DFT results

| Compound | Symmetry | Method | Theoretical band gap [eV] | expt. |
|---|---|---|---|---|
| Zr5Ge3B | P-1, No. 2 | DFT (r2SCAN) | 0.00 | - |
| AlIn4F7 | I-4, No. 82 | optB86b-vdW | 2.29 | - |
| ZnAu2O4 | I41/a | hybrid DFT (HSE06) | 2.82 | - |
| ordered SnSe0.5S1.5 | R-3m, No. 166 | hybrid DFT (HSE06) | 1.62 | - |
| KBiO2 | C2/c | hybrid DFT (HSE06) | 2.72 | - |
| HgCdO2 | R-3m | r2SCAN+rVV10 | 0.87 | - |
| LiIO3 | P63 | an optimally tuned hybrid with spin-orbit coupling | 6.26 | band gap = 4.37 eV (298 K) |
| antifluorite Rb2O | - | r2SCAN+rVV10 | 1.79 | - |